Relaxed structures from a DFT study of interstitial Si in Si (Fd-3m)

They can include metastable forms and reference structures, such as a clean host or a free molecule. Learned potentials proposed many of the starting structures, and made any amorphous part.

A periodic cell (Si217), relaxed in HSE06:
217
Lattice="16.3327 0 0 0 0 16.3327 0 -16.3327 0" pbc="T T T"
Si 0.685 -15.654 0.681
Si 6.132 -15.652 0.673
Si 11.568 -15.652 0.679
Si 3.406 -12.93 0.679
Si 8.849 -12.932 0.676
Si 14.293 -12.925 0.682
Si 0.684 -10.204 0.684
Si 6.126 -10.21 0.679
Si 11.568 -10.215 0.674
Si 3.404 -7.487 0.68
Si 8.847 -7.489 0.679
Si 14.293 -7.494 0.682
Si 0.684 -4.767 0.679
Si 6.121 -4.767 0.684
Si 11.571 -4.769 0.681
Si 3.411 -2.044 0.682
Si 8.842 -2.043 0.682
Si 14.294 -2.045 0.681
Si 4.771 -14.292 2.034
Si 10.208 -14.291 2.039
Si 15.654 -14.29 2.037
Si 2.045 -11.569 2.04
Si 7.488 -11.571 2.038
Si 12.932 -11.564 2.036
Si 10.208 -8.854 2.034
Si 4.765 -8.849 2.04
Si 15.656 -8.843 2.045
Si 2.043 -6.126 2.042
Si 7.486 -6.128 2.04
Si 12.932 -6.133 2.036
Si 4.76 -3.407 2.045
Si 10.207 -3.405 2.037
Si 15.656 -3.407 2.039
Si 2.05 -0.683 2.036
Si 7.481 -0.682 2.036
Si 12.93 -0.681 2.037
Si 3.413 -15.654 3.392
Si 8.837 -15.651 3.393
Si 14.293 -15.651 3.395
Si 0.684 -12.932 3.398
Si 6.126 -12.93 3.399
Si 11.568 -12.921 3.393
Si 3.404 -10.208 3.401
Si 8.847 -10.21 3.399
Si 14.293 -10.207 3.394
Si 0.681 -7.481 3.407
Si 6.125 -7.487 3.401
Si 11.571 -7.496 3.392
Si 3.398 -4.764 3.407
Si 8.849 -4.768 3.398
Si 14.296 -4.777 3.393
Si 0.693 -2.046 3.393
Si 6.123 -2.044 3.394
Si 11.568 -2.043 3.395
Si 12.934 -14.276 4.744
Si 12.931 -3.415 4.739
Si 10.193 -0.685 4.744
Si 15.665 -0.681 4.739
Si 2.054 -14.293 4.752
Si 7.485 -14.291 4.762
Si 4.766 -11.569 4.76
Si 10.208 -11.568 4.762
Si 15.657 -11.563 4.751
Si 12.932 -8.852 4.755
Si 2.043 -8.846 4.762
Si 7.486 -8.849 4.76
Si 4.763 -6.126 4.762
Si 10.21 -6.137 4.752
Si 15.658 -6.118 4.771
Si 2.034 -3.408 4.771
Si 7.48 -3.407 4.751
Si 4.769 -0.683 4.755
Si 0.702 -15.664 6.104
Si 6.124 -15.654 6.12
Si 11.517 -15.6 6.076
Si 3.407 -12.932 6.121
Si 8.838 -12.921 6.123
Si 14.291 -12.915 6.107
Si 0.684 -10.21 6.121
Si 6.121 -10.204 6.121
Si 11.571 -10.207 6.12
Si 3.398 -7.481 6.124
Si 8.849 -7.49 6.121
Si 14.296 -7.496 6.112
Si 6.126 -4.767 6.121
Si 11.581 -4.785 6.104
Si 0.656 -4.739 6.149
Si 3.412 -2.046 6.112
Si 8.831 -2.041 6.106
Si 14.297 -2.048 6.075
Si 15.706 -14.248 7.432
Si 10.165 -3.456 7.432
Si 12.913 -0.664 7.356
Si 4.768 -14.29 7.484
Si 10.19 -14.273 7.494
Si 2.054 -11.563 7.481
Si 7.479 -11.562 7.483
Si 12.932 -11.565 7.481
Si 10.207 -8.852 7.484
Si 4.76 -8.843 7.481
Si 15.656 -8.849 7.481
Si 2.034 -6.118 7.48
Si 7.48 -6.137 7.481
Si 12.931 -6.149 7.473
Si 4.766 -3.407 7.481
Si 15.613 -3.364 7.525
Si 2.066 -0.681 7.473
Si 7.482 -0.683 7.481
Si 3.41 -15.651 8.845
Si 8.826 -15.644 8.844
Si 14.309 -15.53 8.828
Si 0.699 -12.915 8.847
Si 6.123 -12.925 8.845
Si 11.56 -12.91 8.844
Si 3.411 -10.206 8.844
Si 8.842 -10.207 8.845
Si 14.294 -10.208 8.844
Si 0.693 -7.496 8.842
Si 6.123 -7.494 8.844
Si 11.568 -7.494 8.845
Si 3.412 -4.777 8.842
Si 8.831 -4.782 8.847
Si 14.297 -4.813 8.841
Si 11.447 -2.06 8.828
Si 0.73 -2.048 8.84
Si 6.124 -2.045 8.844
Si 13.619 -1.369 9.519
Si 2.062 -14.276 10.203
Si 7.48 -14.282 10.209
Si 12.927 -14.246 10.211
Si 4.769 -11.564 10.206
Si 10.199 -11.563 10.209
Si 15.657 -11.565 10.206
Si 2.05 -8.852 10.206
Si 7.481 -8.852 10.206
Si 12.93 -8.851 10.207
Si 4.769 -6.133 10.206
Si 10.193 -6.145 10.203
Si 15.665 -6.149 10.207
Si 12.913 -3.532 10.225
Si 2.066 -3.415 10.207
Si 7.482 -3.407 10.206
Si 4.768 -0.681 10.207
Si 10.163 -0.677 10.211
Si 15.782 -0.664 10.225
Si 11.61 -15.693 11.528
Si 6.126 -15.652 11.569
Si 0.73 -15.6 11.621
Si 3.413 -12.921 11.57
Si 8.857 -12.941 11.571
Si 14.294 -12.91 11.577
Si 0.685 -10.207 11.567
Si 6.132 -10.215 11.569
Si 11.568 -10.21 11.569
Si 3.413 -7.496 11.567
Si 8.837 -7.496 11.57
Si 14.293 -7.494 11.57
Si 0.702 -4.785 11.557
Si 6.124 -4.769 11.567
Si 11.517 -4.813 11.621
Si 3.41 -2.043 11.57
Si 8.826 -2.044 11.577
Si 14.309 -2.06 11.691
Si 4.766 -14.291 12.93
Si 10.235 -14.318 12.903
Si 15.644 -14.273 12.948
Si 2.043 -11.568 12.93
Si 7.494 -11.577 12.927
Si 12.929 -11.563 12.939
Si 4.771 -8.854 12.929
Si 15.654 -8.852 12.931
Si 10.208 -8.849 12.93
Si 2.054 -6.137 12.928
Si 7.485 -6.126 12.93
Si 12.934 -6.145 12.945
Si 4.768 -3.405 12.931
Si 10.19 -3.395 12.948
Si 2.061 -0.685 12.945
Si 7.48 -0.68 12.939
Si 15.706 -3.456 12.973
Si 12.927 -0.677 12.975
Si 3.413 -15.651 14.3
Si 8.857 -15.65 14.28
Si 14.294 -15.644 14.311
Si 0.683 -12.921 14.3
Si 6.129 -12.932 14.289
Si 11.567 -12.941 14.28
Si 3.406 -10.21 14.291
Si 8.849 -10.213 14.289
Si 14.293 -10.207 14.296
Si 0.684 -7.49 14.289
Si 6.126 -7.489 14.291
Si 11.568 -7.496 14.3
Si 3.407 -4.768 14.289
Si 8.838 -4.766 14.3
Si 14.291 -4.782 14.306
Si 0.699 -2.041 14.306
Si 6.123 -2.043 14.296
Si 11.56 -2.044 14.311
Si 7.494 -14.294 15.644
Si 4.767 -11.571 15.65
Si 10.211 -11.577 15.644
Si 7.488 -8.85 15.65
Si 2.043 -14.291 15.653
Si 12.929 -14.282 15.658
Si 15.654 -11.562 15.659
Si 12.932 -8.852 15.657
Si 2.045 -8.849 15.652
Si 4.765 -6.128 15.652
Si 10.208 -6.126 15.653
Si 15.657 -6.137 15.658
Si 2.054 -3.407 15.658
Si 7.479 -3.405 15.659
Si 12.932 -3.407 15.656
Si 4.769 -0.682 15.657
Si 10.199 -0.68 15.658
Si 15.657 -0.683 15.656

A periodic cell (Si217), relaxed in HSE06:
217
Lattice="16.3327 0 0 0 0 16.3327 0 -16.3327 0" pbc="T T T"
Si 6.131 -15.653 0.689
Si 11.565 -15.65 0.685
Si 0.684 -15.649 0.683
Si 3.397 -12.936 0.679
Si 8.846 -12.929 0.679
Si 14.289 -12.926 0.685
Si 0.68 -10.202 0.689
Si 6.124 -10.209 0.678
Si 11.568 -10.206 0.679
Si 3.404 -7.487 0.679
Si 8.848 -7.485 0.678
Si 14.292 -7.492 0.689
Si 0.683 -4.768 0.685
Si 6.126 -4.765 0.679
Si 11.575 -4.758 0.679
Si 3.407 -2.044 0.685
Si 8.84 -2.041 0.689
Si 14.288 -2.045 0.683
Si 4.76 -14.294 2.04
Si 10.205 -14.288 2.043
Si 15.651 -14.29 2.042
Si 2.039 -11.573 2.04
Si 7.484 -11.569 2.039
Si 12.927 -11.566 2.043
Si 4.764 -8.849 2.039
Si 10.208 -8.845 2.039
Si 15.652 -8.847 2.049
Si 2.045 -6.128 2.043
Si 7.488 -6.125 2.039
Si 12.933 -6.121 2.039
Si 4.767 -3.406 2.042
Si 10.212 -3.4 2.04
Si 15.653 -3.404 2.042
Si 2.043 -0.682 2.042
Si 7.486 -0.681 2.049
Si 12.929 -0.68 2.042
Si 3.403 -15.656 3.404
Si 14.29 -15.651 3.402
Si 8.845 -15.65 3.402
Si 0.677 -12.93 3.404
Si 6.12 -12.931 3.396
Si 11.566 -12.926 3.403
Si 3.402 -10.213 3.396
Si 8.845 -10.206 3.399
Si 14.289 -10.206 3.402
Si 0.683 -7.488 3.402
Si 6.127 -7.488 3.399
Si 11.57 -7.481 3.396
Si 3.407 -4.767 3.403
Si 8.852 -4.763 3.396
Si 14.295 -4.764 3.404
Si 0.682 -2.043 3.402
Si 6.127 -2.044 3.402
Si 11.569 -2.038 3.404
Si 2.04 -14.293 4.762
Si 7.479 -14.29 4.756
Si 12.928 -14.289 4.762
Si 4.761 -11.572 4.76
Si 10.204 -11.565 4.762
Si 15.648 -11.565 4.76
Si 2.043 -8.854 4.756
Si 7.486 -8.847 4.762
Si 12.929 -8.84 4.756
Si 4.768 -6.129 4.762
Si 10.211 -6.122 4.76
Si 15.657 -6.129 4.76
Si 2.044 -3.405 4.763
Si 7.493 -3.404 4.756
Si 12.932 -3.401 4.762
Si 4.768 -0.685 4.76
Si 10.204 -0.676 4.76
Si 15.652 -0.681 4.762
Si 0.679 -15.654 6.123
Si 6.125 -15.654 6.12
Si 11.557 -15.644 6.12
Si 3.401 -12.932 6.122
Si 8.834 -12.926 6.114
Si 14.283 -12.918 6.12
Si 0.679 -10.208 6.12
Si 6.122 -10.211 6.119
Si 11.565 -10.195 6.114
Si 3.407 -7.499 6.115
Si 8.85 -7.483 6.119
Si 14.293 -7.486 6.12
Si 0.689 -4.776 6.12
Si 6.138 -4.768 6.115
Si 11.571 -4.762 6.123
Si 3.415 -2.05 6.12
Si 8.847 -2.04 6.12
Si 14.293 -2.04 6.123
Si 4.766 -14.291 7.481
Si 10.19 -14.279 7.477
Si 15.659 -14.271 7.468
Si 2.042 -11.567 7.481
Si 7.48 -11.567 7.484
Si 12.918 -11.551 7.477
Si 4.766 -8.853 7.484
Si 10.206 -8.841 7.484
Si 15.652 -8.847 7.482
Si 2.054 -6.143 7.477
Si 7.492 -6.127 7.484
Si 12.93 -6.127 7.481
Si 4.782 -3.415 7.477
Si 10.206 -3.403 7.481
Si 15.645 -3.423 7.468
Si 2.062 -0.674 7.468
Si 7.486 -0.681 7.482
Si 12.91 -0.688 7.468
Si 3.417 -15.662 8.842
Si 8.841 -15.647 8.842
Si 14.183 -15.544 8.764
Si 0.671 -12.916 8.842
Si 6.121 -12.93 8.847
Si 11.491 -12.852 8.822
Si 3.403 -10.212 8.847
Si 8.828 -10.189 8.841
Si 14.286 -10.202 8.842
Si 0.686 -7.492 8.842
Si 6.144 -7.505 8.841
Si 11.569 -7.482 8.847
Si 3.481 -4.842 8.822
Si 8.851 -4.764 8.847
Si 14.301 -4.778 8.842
Si 0.789 -2.15 8.764
Si 6.131 -2.047 8.842
Si 11.555 -2.032 8.842
Si 2.051 -14.282 10.173
Si 7.482 -14.29 10.208
Si 12.84 -14.201 10.152
Si 4.759 -11.574 10.211
Si 15.643 -11.559 10.21
Si 10.167 -11.528 10.213
Si 2.043 -8.851 10.208
Si 7.486 -8.847 10.211
Si 12.929 -8.843 10.208
Si 4.806 -6.167 10.213
Si 10.213 -6.12 10.211
Si 15.662 -6.135 10.21
Si 2.133 -3.494 10.152
Si 7.49 -3.404 10.208
Si 12.921 -3.412 10.172
Si 4.774 -0.69 10.21
Si 10.198 -0.671 10.21
Si 14.805 -16.167 10.916
Si 0.166 -1.527 10.916
Si 11.557 -15.621 11.547
Si 14.26 -12.919 11.547
Si 0.712 -4.775 11.547
Si 3.414 -2.073 11.547
Si 6.125 -15.654 11.571
Si 3.396 -12.937 11.577
Si 8.836 -12.921 11.569
Si 0.679 -10.208 11.571
Si 6.123 -10.211 11.57
Si 11.56 -10.197 11.569
Si 3.412 -7.497 11.569
Si 8.85 -7.484 11.57
Si 14.293 -7.486 11.571
Si 6.136 -4.773 11.569
Si 11.576 -4.757 11.577
Si 8.847 -2.04 11.571
Si 0.766 -15.567 11.664
Si 14.205 -2.127 11.663
Si 4.763 -14.297 12.935
Si 10.197 -14.283 12.928
Si 15.613 -14.261 12.941
Si 2.036 -11.569 12.935
Si 7.48 -11.567 12.934
Si 12.922 -11.558 12.928
Si 4.766 -8.853 12.934
Si 10.206 -8.841 12.934
Si 15.652 -8.847 12.933
Si 2.05 -6.136 12.928
Si 7.492 -6.127 12.934
Si 12.936 -6.124 12.935
Si 4.775 -3.411 12.928
Si 10.209 -3.397 12.935
Si 15.691 -3.432 12.941
Si 2.072 -0.72 12.941
Si 7.486 -0.681 12.933
Si 12.9 -0.641 12.941
Si 3.423 -15.66 14.309
Si 14.291 -15.651 14.307
Si 8.844 -15.65 14.293
Si 0.673 -12.91 14.309
Si 6.121 -12.93 14.292
Si 11.568 -12.929 14.288
Si 3.403 -10.212 14.292
Si 8.846 -10.207 14.29
Si 14.289 -10.205 14.293
Si 0.683 -7.489 14.293
Si 6.126 -7.487 14.29
Si 11.569 -7.482 14.292
Si 3.404 -4.765 14.288
Si 8.851 -4.764 14.292
Si 14.3 -4.783 14.309
Si 0.681 -2.042 14.307
Si 6.128 -2.044 14.293
Si 11.549 -2.033 14.309
Si 2.04 -14.293 15.647
Si 12.932 -3.401 15.647
Si 7.483 -14.291 15.653
Si 12.926 -14.287 15.66
Si 4.76 -11.573 15.654
Si 10.207 -11.568 15.651
Si 15.648 -11.554 15.667
Si 2.042 -8.85 15.653
Si 7.486 -8.847 15.652
Si 12.93 -8.844 15.653
Si 4.765 -6.126 15.65
Si 10.212 -6.121 15.654
Si 15.657 -6.139 15.667
Si 2.046 -3.407 15.659
Si 7.489 -3.403 15.653
Si 4.778 -0.685 15.667
Si 10.193 -0.676 15.667
Si 15.652 -0.681 15.666
